Simulation summary

We ran ωB97M-V//ωB97X-D3(BJ) on the gas-phase dissociation CoMe(CO)2⁺ → Co(CO)2⁺ + CH3 (remark: not checked against measurements; a ground state's spin is unsure) and found that its dissociation energy at 0 K is 1.09 eV. When the gas-phase dissociation Mo(MeCp)(CO)(NO)⁺ → Mo(MeCp)(NO) + CO⁺ is calculated with ωB97M-V//ωB97X-D3(BJ) (remark: not checked against measurements; the double hybrid and the other functionals disagree; a ground state's spin is unsure), the dissociation energy at 0 K is 9.23 eV. We ran ωB97M-V//ωB97X-D3(BJ) on the gas-phase dissociation Ir(OAc)⁺ → Ir + OAc⁺ (rearranged) (remark: not checked against measurements) and found that its dissociation energy at 0 K is 3.27 eV. We ran ωB97M-V//ωB97X-D3(BJ) on the gas-phase dissociation Me2SO2⁻ (in loosely held pieces) → CH3SO2CH2⁻ + H (parent molecule: dimethyl sulfone) (remark: not checked against measurements; the ion is at best metastable; a dipole-bound anion wouldn't show in this basis) and found that its dissociation energy at 0 K is 1.89 eV. When the gas-phase dissociation InH3(CO)⁺ (in loosely held pieces) → InH2(CO)⁺ + H is calculated with ωB97M-V//ωB97X-D3(BJ) (remark: not checked against measurements), the dissociation energy at 0 K is 0.06 eV. We ran ωB97M-V//ωB97X-D3(BJ) on the gas-phase dissociation W(NtBu)⁻ → W + NtBu⁻ (remark: not checked against measurements; a ground state's spin is unsure) and found that its dissociation energy at 0 K is 5.67 eV. We ran ωB97M-V//ωB97X-D3(BJ) on the gas-phase dissociation guan⁺ (rearranged) → (CH3)2NCNCH(CH3)2⁺ + NiPr (parent molecule: the neutral radical of the N,N'-diisopropyl-2-dimethylamidoguanidinato ligand) (remark: not checked against measurements) and found that its dissociation energy at 0 K is 3.23 eV. We ran ωB97M-V//ωB97X-D3(BJ) on the gas-phase dissociation PhNHMe⁺ → C6H6N⁺ (SMILES [NH]c1ccccc1) + CH3 (parent molecule: N-methylaniline) (remark: not checked against measurements) and found that its dissociation energy at 0 K is 3.76 eV. We ran ωB97M-V//ωB97X-D3(BJ) on MoCl$_{3}$(NH$_{2}$)⁻(g) → MoCl$_{3}$(g) + NH$_{2}$⁻(g) (remark: not checked against measurements) and found that its dissociation energy at 0 K is 4.85 eV. We ran ωB97M-V//ωB97X-D3(BJ) on the gas-phase dissociation MoCpCl(CO)⁻ → MoCp(CO)⁻ + Cl (remark: not checked against measurements; a ground state's spin is unsure) and found that its dissociation energy at 0 K is 5.23 eV. When the gas-phase dissociation AsH2(iPr)⁺ → AsH2⁺ + iPr is calculated with ωB97M-V//ωB97X-D3(BJ) (remark: not checked against measurements), the dissociation energy at 0 K is 3.10 eV. We ran ωB97M-V//ωB97X-D3(BJ) on the gas-phase dissociation AsOCl3⁻ → AsOCl2 + Cl⁻ (remark: not checked against measurements) and found that its dissociation energy at 0 K is 2.06 eV. We ran ωB97M-V//ωB97X-D3(BJ) on the gas-phase dissociation n-C3F7OCF=CF2⁻ → CF2OCFCF2⁻ + C2F5 (parent molecule: perfluoro(propyl vinyl ether)) (remark: not checked against measurements) and found that its dissociation energy at 0 K is 2.13 eV. When the gas-phase dissociation 1-C4H8⁺ → C2H5 + C2H3⁺ (parent molecule: 1-butene) is calculated with ωB97M-V//ωB97X-D3(BJ) (remark: not checked against measurements), the dissociation energy at 0 K is 3.40 eV. When the gas-phase dissociation AlCl2(NHtBu)⁺ → AlCl2 + NHtBu⁺ (rearranged) is calculated with ωB97M-V//ωB97X-D3(BJ) (remark: not checked against measurements), the dissociation energy at 0 K is 0.64 eV. We ran ωB97M-V//ωB97X-D3(BJ) on the gas-phase dissociation Ga(EtCp)Me⁺ → GaMe + EtCp⁺ (remark: not checked against measurements; a ground state's spin is unsure) and found that its dissociation energy at 0 K is 3.88 eV.